formula	system	functional	remark	ΔBE(Ni 2p3/2) vs. the substrate peak [eV]
clean NiSi(010) slab (Miller indices referred to the Pnma cell with b shortest)	surface Ni atom (bonded to 4 Si, and to Cl of the adsorbate; 0.1 Å above the adsorbate-free surface's top heavy atom) beside intact adsorbed WCl5, surface coverage 0.89 nm⁻²	PBEsol ΔSCF on r2SCAN+rVV10 geometries	its lab check passed, but had no case like this; the thin slab distorts; the surface is metastable, as it has a lower form; at best metastable, as a reacted form is lower	-0.86
clean Ni(111)	surface Ni atom (bonded to 9 Ni, and to Ti of the adsorbate; level with the adsorbate-free surface's top heavy atom; one of 2 alike) beside the adsorbed product of the step Ti(NMe2)4 → Ti(NMe2)3* + NMe2*, surface coverage 1.20 nm⁻²	RPBE ΔSCF on r2SCAN+rVV10 geometries	its lab check passed, but had no case like this; the product may have lower forms; about the mean of a spin-split line	-0.27